First-principles data

| crystal | system | theory | remark | switching barrier [meV per 10-atom cell] |
|---|---|---|---|---|
| a CuInP2S6-type monolayer of CuInP2S6 | at +1% biaxial strain, uniform polarization reversal at fixed lattice | r2SCAN+rVV10 | not checked against measurements | 263.99 |